Calculated properties

SrNi3Ga2 [Cmmm], spin-orbit: if heavy by anisotropic Eliashberg theory in r²SCAN => anisotropic Eliashberg Tc with the r2SCAN functional (incl. SOC correction, if any) 0.8 K
calcium indium osmium oxide (Ca2InOsO6) [P2_1/c, #14] by r2SCAN => net magnetization 0.00 μ_B/atom
Ba-Ca-Ga compound Ba3CaGa3 [P6_3/mmc, #194] by r2SCAN => density ρ 4.63 g cm⁻³, E_compound − E_competing phases 34 meV/atom, cohesive energy 2.80 eV per atom, electronic density of states at the Fermi level N(E_F) 0.61 per eV per atom
AgZn2GaSe4 [I-42m] by HSE06 => smallest HSE06 direct gap between the first and second conduction bands near the band edge (up to 5 eV) 1.72 eV